First-principles data

Formula & Symmetry & Method & Computed band gap [eV] & measured \\
\hline
double perovskite Ba2ScNbO6 & - & AK13 & 3.28 & - \\
hexagonal GST-147 & P-3m1, no. 164 & SOGGA & 0.20 & GeSb4Te7 (amorphous): optical gap = 0.5 eV (film, optical transmission) \\